DFT results

CuPt-ordered GaAlAs₂ (R3m) by r²SCAN+rVV10 -> net moment 0.0 μB/atom
Sc2PdCu (Fm-3m) by r²SCAN+rVV10 -> net moment 0.0 μB/atom
YHf₂Zr₁₀C₈O₈ (R3̄m) by r2SCAN -> net moment 0.0 μB/atom
Cu₂ReBr₆ (Pnn2) by r²SCAN+rVV10 -> net moment 0.0 μB/atom
WRh₃ (P6₃/mmc) by r2SCAN -> net moment 0.0 μB/atom
Th₃Pd₂₀Ge₆ (Fm3̄m) by PBEsol -> net moment 0.0 μB/atom
Li2HfO3 (C2/c) by HSE06 -> net moment 0.0 μB/atom
La12TiPd12Sn11 (Amm2) by r2SCAN (remark: the magnetic order is undecided) -> net moment 0.0 μB/atom
PtZr₄C₂Cl₃ (C2/m) by r2SCAN -> net moment 0.0 μB/atom
LaTaNi₂Si₂ (P6̄m2) by r2SCAN -> net moment 0.0 μB/atom
LuHfN₂ (Fd3̄m) by r2SCAN -> net moment 0.0 μB/atom
Ni₃Ge₃V₂O₁₂ (C2/m) by r²SCAN+U -> net moment 0.0 μB/atom
Rb₃SiH₃S₂ (I4cm) by HSE06 -> net moment 0.0 μB/atom
(NH₄)₃NaSn₄F₁₂ (P1) by HSEsol -> net moment 0.0 μB/atom
NaYAgScO₄ (P2₁/m) by r2SCAN -> net moment 0.0 μB/atom
Mg₃B₄ (R3̄m) by revTPSS -> net moment 0.0 μB/atom
LaFe₂P₂ (I4/mmm) by r2SCAN -> net moment 0.0 μB/atom
Hf₁₈Si₁₉ (P4̄m2) by LDA -> net moment 0.0 μB/atom
Li₃Zn₁₄Ni₁₃Si₂O₃₂ (C2/m) by r²SCAN+U -> net moment 0.0 μB/atom
CaMg₂AsP (Pnma) by r2SCAN -> net moment 0.0 μB/atom
Mn₅Sc₂O₈ (Cmmm) by HSE06 (remark: the magnetic order is undecided) -> net moment 0.3 μB/atom
NdCuO2 (R-3m) by optB86b-vdW (remark: 4f moments left out) -> net moment 0.0 μB/atom
SrCaZr10Bi2N5 (P-4m2) by r2SCAN -> net moment 0.0 μB/atom
(NH₄)₂C₂O₄·H₂O (Pba2) by r²SCAN+rVV10 -> net moment 0.0 μB/atom
Nb₂O₅ (C2/c) by HSE06 -> net moment 0.0 μB/atom
SmAl₄C₃N (C2/m) by revTPSS (remark: 4f moments left out) -> net moment 0.0 μB/atom
YGe₂VTe₆ (Fdd2) by r2SCAN -> net moment 0.0 μB/atom
La4Ni3Ir (Pmm2) by r2SCAN -> net moment 0.0 μB/atom
LaAcO3 (P3m1) by r²SCAN+rVV10 -> net moment 0.0 μB/atom
Ti₃AlB₃Sb (P6̄m2) by r2SCAN -> net moment 0.0 μB/atom
Os2TiSi (Fm-3m) by r2SCAN -> net moment 0.0 μB/atom
Pd₂B (Pa3̄) by r2SCAN -> net moment 0.0 μB/atom